First-principles data

At the DFT-r2SCAN level, monoclinic calcium pyroniobate shows a lattice contribution to the thermal conductivity along a at room temperature (Boltzmann transport, r2SCAN functional) of 3.11 W m⁻¹ K⁻¹, a κL along b at room temperature (r2SCAN, phonon BTE) of 2.38 W m⁻¹ K⁻¹, a lattice thermal conductivity along the c axis at room temperature (BTE, r2SCAN) of 1.68 W m⁻¹ K⁻¹, a κ-weighted median phonon MFP (r2SCAN, BTE, 300 K) of 20.8 nm, a lattice contribution to the thermal conductivity at room temperature (directional average, single isotope per element, r2SCAN + BTE) of 2.38 W m⁻¹ K⁻¹ and a fractional four-phonon contribution to the inverse lifetime of heat-carrying phonons at room temperature from Boltzmann transport theory at the r2SCAN level of 6.8 %.